Computed values

monoclinic HfO₂, complex of a Zr-on-Hf substitution and an O self-interstitial (Zr_Hf–Oᵢ), charge 0, on the O site with 3 Hf at 2.04 to 2.14 Å, atom: Hf with 8 O at 2.05 to 2.43 Å, 2.4 Å from the defect | r2SCAN ΔSCF (remark: such values missed their lab check, which had only other elements; the frozen core may make Hf's shifts 10 to 20% too large) | core-level Hf 4f binding-energy shift (relative to the perfect crystal): 0.23 eV | initial-state part of the Hf 4f shift (relative to the perfect crystal): 0.27 eV | final-state (screening) part of the Hf 4f shift (relative to the perfect crystal): -0.04 eV